1. zincblende BeSe, Be–Se antisite pair, charge: 0: DFT-r2SCAN energy to exchange two nearby atoms 9.03 eV
2. Cu2InAlS4 (space group I-4), Si on Al's site: r2SCAN with HSE06 band edges (remark: further charges may be stable) unpaired electrons (charge +1) 0.00, unpaired electrons (charge 0) 1
3. ZnTe, complex of P incorporated on the Te sublattice and a Zn vacancy defect: DFT-r2SCAN (remark: the host may rearrange around P_Te–v_Zn(+1); P_Te–v_Zn can rearrange into a lower defect) transition level above valence band (+1/-1) 0.08 eV
4. Sc9Mg3O2 (space group P-3m1), (10-10) surface, ending in 2 Sc over ScMgO, 2 Sc and ScMgO: DFT-r2SCAN work function 3.40 eV
5. Sb2S3 (space group P-1, no. 2), P incorporated on the S sublattice, 2i position, fractional coordinates 0.28, 0.43, 0.61: DFT-HSE06 transition level above valence band (+1/-1) 1.18 eV, transition level below conduction band (+1/-1) 1.26 eV
6. Ca2Ge7O16 (space group P-4b2), (201) surface, ending in O over Ge, from the bulk band edges: DFT-r2SCAN electron affinity 3.34 eV
7. wurtzite AlN (space group P63mc), Li on Al's site next to Li on Al's site: DFT-HSE06 (remark: the host may rearrange around Li_Al–Li_Al(0); Li_Al–Li_Al can rearrange into a lower defect; shallow levels aren't counted) highest stable charge 0 e
8. SrCoC2O6 (space group P-1, no. 2), (10-2) surface, O termination above O and SrCoC2O2, from the bulk band edges: DFT-HSE06 ionization potential 6.51 eV
9. η2-AlCu, (31-3) surface, Al termination above AlCu: DFT-r2SCAN outer atoms move out from slab middle (Al) -0.05 Å
10. ZnCd2Hg2Te5 (space group I-4m2, no. 119), (1110) surface, ZnCd2Hg2Te5 termination above ZnCd2Hg2Te5, from the bulk band edges: DFT-HSE06 ionization potential 5.41 eV
11. Cu2La2GeSi (space group P-6m2, no. 187), (10-12) surface, CuGe termination above 2 La and, on the other side, CuSi termination above 2 La: DFT-r2SCAN mean surface energy 1.07 J/m², mean tensile surface stress averaged over directions 0.7 N/m
12. Bi2ErO4Cl (space group P4/mmm, no. 123), Sn incorporated on the Bi sublattice: r2SCAN with HSE06 band edges zero phonon line (hole capture at charge -1) 1.73 eV, relaxation energy (hole capture at charge -1) 0.87 eV, mean phonon energy (hole capture at charge -1) 41 meV, lower bound on the Huang Rhys factor (hole capture at charge -1) 21.1, classical barrier to nonradiative capture (hole capture at charge -1) 0.21 eV, emission peak if radiative (hole capture at charge -1) 0.85 eV
13. AlK2F5 (space group P4/mmm, no. 123), (110) surface, a half-occupied layer of K termination above F, from the bulk band edges: DFT-HSE06 electron affinity -1.60 eV
14. V4BaO9 (space group P2/c, no. 13), (10-1) surface, O termination above O, from the bulk band edges: r2SCAN+U electron affinity 4.64 eV
15. alpha-quartz SiO2 (space group P3221), Hf on Si's site next to N on O's site: DFT-HSE06 (remark: Hf_Si–N_O(+3) may not be converged) binding energy (positive if they attract) (Hf_Si(0) + N_O(+1) + 2 h⁺ → Hf_Si–N_O(+3)) 1.83 eV
16. C6H6CdN10O2S (space group P-1, no. 2): r2SCAN+rVV10 exfoliation energy 14.6 meV/Å², exfoliation energy 19 meV/atom, layer ionisation energy 5.55 eV, layer electron affinity 2.31 eV